At the DFT-PBE level, AsSbSeTe2 (Imm2) shows a density of 6.278 g/cm3, an average nearest-neighbor distance ⟨dNN⟩ of 2.942 Å, an a of 4.255 Å, a lattice constant b of 6.046 Å, a unit-cell edge length c of 21.83 Å and a mean distance between the arsenic site and the 6 closest atoms of 2.999 Å.